First-principles data

## Fe4Co3Ni in #123
PBE results
DOS within ~0.2 eV of E_F: 0.941 states/eV per atom
spin polarization P close to the Fermi level: -67.79 %
max. atomic spin moment m_s: 2.830 Bohr magnetons

## SnReSe2Te2 in #6
rev-vdW-DF2 results
DOS within ~0.2 eV of E_F: 0.460 states/eV per atom

## Pb3Si in #115, fixed Sn3Si cell
r2SCAN results
DOS within ~0.2 eV of E_F: 0.139 states/eV per atom

## AlPbTe in R-3m, on the lattice of GaPbTe
rev-vdW-DF2 results
DOS within ~0.2 eV of E_F: 0.549 states/eV per atom

## Ni2AuGe in #225
PW91 results
DOS within ~0.2 eV of E_F: 0.591 states/eV per atom
average Fermi velocity: 5.775 10⁵ m/s

## Mn6GaAgN2 in #225
LDA results
remark: doubtful
DOS within ~0.2 eV of E_F: 1.241 states/eV per atom
max. atomic spin moment m_s: 0.652 Bohr magnetons

## B2 IrAl in #221, at p = 8 GPa
LDA results
remark: doubtful
DOS within ~0.2 eV of E_F: 0.239 states/eV per atom
average Fermi velocity: 4.963 10⁵ m/s

## PtCoO2 in #166, +3% axial strain in the [0001] direction
PBE results
remark: doubtful
DOS within ~0.2 eV of E_F: 0.229 states/eV per atom